First-principles data

Formula; Space group; Functional; λ (r2SCAN, 0.05 holes/atom); Logarithmic average phonon frequency ω_log at 0.05 holes per atom in r2SCAN [meV]; Superconducting critical temperature Tc at a hole doping of 0.05 per atom (anisotropic theory, r2SCAN) [K]; r2SCAN superconducting transition temperature at a doping of 0.05 holes per atom [K]; lab value
wurtzite ZnSe; #186; DFT-r2SCAN; 0.149; 10.9; 0.0; 0.0; -
monoclinic InSe2; #12; DFT-r2SCAN; 0.264; 8.5; 0.0; 0.0; -
tetragonal CdHg4Se5; #119; DFT-r2SCAN; 0.136; 5.5; 0.0; 0.0; -
tetragonal CaB2C2; #140; DFT-r2SCAN; 0.841; 59.0; 74.3; 34.4; -
6H-SiC; -; DFT-r2SCAN; 0.268; 59.7; 0.0; 0.0; SiC (phase not stated): superconducting temperature 1.5 K (heavily aluminium-doped)
rhombohedral Al4CdP4Se; #160; DFT-r2SCAN; 0.267; 19.7; 0.0; 0.0; -
tetragonal SnBeCu2Te4; #82; DFT-r2SCAN; 0.145; 11.5; 0.0; 0.0; -
Ag2HgGeTe3Se; Cm; DFT-r2SCAN; 0.404; 4.6; 0.2; 0.2; -
chalcopyrite GaAgTe2; -; DFT-r2SCAN; 0.199; 7.1; 0.0; 0.0; -
hexagonal ErHPo; #187; DFT-r2SCAN; 0.419; 12.0; 0.5; 0.6; -
tetragonal AlInSb2; #115; DFT-r2SCAN; 0.239; 12.1; 0.0; 0.0; -